Calculated properties

Formula	System	Functional	Remark	Reaction energy of filling the O vacancy (negative if favourable) (from ½F2, charge 0 when empty and +1 when filled, Fermi level at the conduction band minimum) [eV]	Reaction energy of filling the O vacancy (negative if favourable) (from ½F2, charge +2 when empty and +1 when filled, Fermi level at the conduction band minimum) [eV]
single F-for-O substitution in an amorphous oxide with cation composition In:Ga:Zn = 1:3:6	original O-site coordination: 1 Ga + 3 Zn at 1.93, 1.96, 1.99 and 2.05 Å, respectively	r2SCAN	a learned potential made the glass; not checked against measurements; one site in one model; includes a lasting rearrangement of the glass	-5.24	-4.61